| formula | space group | functional | mean plasma frequency [eV] |
|---|---|---|---|
| intermetallic BaIr2Al9 | No. 191 | r²SCAN, from the Fermi surface | 3.28 |
| B2 CoAl | No. 221 | r²SCAN, from the Fermi surface | 4.24 |
| TaNi | Pmma | r²SCAN, from the Fermi surface | 5.39 |
| Lu3ScAl8 | R3m | r²SCAN, from the Fermi surface | 4.09 |
| Zr2Ni3Si (zirconium nickel silicide) | No. 194 | r²SCAN, from the Fermi surface | 2.62 |
| MoAlSi | P3212 | r²SCAN, from the Fermi surface | 2.98 |
| HfGe (hafnium germanide) | No. 62 | r²SCAN, from the Fermi surface | 2.56 |
| intermetallic ReRu2Ir | No. 63 | r²SCAN, from the Fermi surface | 5.55 |
| CaCo2Si2 (calcium cobalt silicide) | No. 129 | r²SCAN, from the Fermi surface | 3.78 |
| L12 MnNi3 | - | r²SCAN, from the Fermi surface | 5.90 |
| intermetallic HfMo7 | No. 12 | r²SCAN, from the Fermi surface | 6.18 |
| intermetallic Nb2FeAl3 | No. 212 | r²SCAN, from the Fermi surface | 1.02 |
| C15 HfCo2 | - | r²SCAN, from the Fermi surface | 3.25 |
| SrCu2Si (strontium copper silicide) | No. 194 | r²SCAN, from the Fermi surface | 5.00 |
| intermetallic TiRh3Al2 | No. 164 | r²SCAN, from the Fermi surface | 3.46 |
| intermetallic TaMnIr2 | No. 123 | r²SCAN, from the Fermi surface | 5.16 |
| Heusler Cu2HfAl | - | r²SCAN, from the Fermi surface | 5.90 |
| Ti3ReNiCu3 | P4mm | r²SCAN, from the Fermi surface | 3.13 |
| intermetallic Co3BeAl2 | No. 164 | r²SCAN, from the Fermi surface | 5.05 |
| CsCl-type HfNi | - | r²SCAN, from the Fermi surface | 6.04 |
| intermetallic TiMnAl | No. 74 | r²SCAN, from the Fermi surface | 3.80 |
| intermetallic LaNi2Ru3 | No. 191 | r²SCAN, from the Fermi surface | 4.89 |
| intermetallic Mn2Co | No. 139 | r²SCAN, from the Fermi surface | 1.17 |